DFT results

When CdMg<sub>2</sub>S<sub>3</sub> (I-4m2) is calculated with DFT (PBEsol), the bulk modulus is 59 GPa. We ran DFT (r2SCAN) on ScAsSe (I4/mmm) and found that its bulk modulus is 90 GPa. We ran DFT (PBEsol) on NiSb<sub>2</sub> (Pnnm) and found that its bulk modulus is 101 GPa. We ran MACE-MPA-0 (machine-learned potential) on Nb<sub>4</sub>V<sub>3</sub>WAl<sub>4</sub> (P2/m) and found that its bulk modulus is 140 GPa. When SrCu<sub>2</sub>SiS<sub>3</sub>Se (P1) is calculated with hybrid DFT (HSE06), the bulk modulus is 40 GPa. We ran PET-OMat-S (machine-learned potential) on TiRu2RhAl2 (Cmmm) and found that its bulk modulus is 202 GPa. We ran PET-OMAD-S (machine-learned potential) on Au2HgSnSSe3 (Cm) and found that its bulk modulus is 34 GPa. When Mg<sub>2</sub>VI<sub>6</sub> (P-31m) is calculated with PET-OMat-S+D3(BJ) (machine-learned potential), the bulk modulus is 18 GPa. When CuAl<sub>5</sub> (Pmmm) is calculated with EAM (force field), the bulk modulus is 90 GPa. When BaZnGa (P-6m2) is calculated with SevenNet-l3i5 (machine-learned potential), the bulk modulus is 32 GPa. We ran MACE-MPA-0 (machine-learned potential) on HfTi2O (Cmmm) and found that its bulk modulus is 175 GPa. We ran PET-OMat-S (machine-learned potential) on W3Si4 (I4/mmm) and found that its bulk modulus is 222 GPa. When Sc<sub>3</sub>SnO (Pm-3m) is calculated with MACE-MPA-0 (machine-learned potential), the bulk modulus is 101 GPa. When MgAg2SiSe2S2 (Pc) is calculated with DFT (PBEsol), the bulk modulus is 56 GPa. When Nb<sub>8</sub>Au (I4/mmm) is calculated with DFT (PBEsol), the bulk modulus is 190 GPa. When Zn<sub>7</sub>Se<sub>5</sub>Te<sub>2</sub> (R3m) is calculated with DFT (PBEsol), the bulk modulus is 60 GPa. We ran DFT (PBEsol) on NbPdPt (I4mm) and found that its bulk modulus is 238 GPa. We ran PET-OMat-S (machine-learned potential) on K<sub>2</sub>LiSb (R3m) and found that its bulk modulus is 10 GPa. We ran DFT (PBEsol) on Sc<sub>2</sub>HfO<sub>5</sub> (C2/c) and found that its bulk modulus is 181 GPa. When CrCu<sub>3</sub> (Pm-3m) is calculated with hybrid DFT (HSE06) (remark: not the ground state), the bulk modulus is 107 GPa. We ran Stillinger-Weber (force field) on CdHg3S3Te (Pmn21) and found that its bulk modulus is 59 GPa. When FrScS<sub>2</sub> (P6<sub>3</sub>/mmc) is calculated with hybrid DFT (HSE06), the bulk modulus is 49 GPa. When Ir<sub>2</sub>PdGa<sub>3</sub> (P4/mmm) is calculated with DFT (PBEsol), the bulk modulus is 208 GPa. We ran hybrid DFT (HSE06) on MgZrIrRh (F-43m) and found that its bulk modulus is 182 GPa.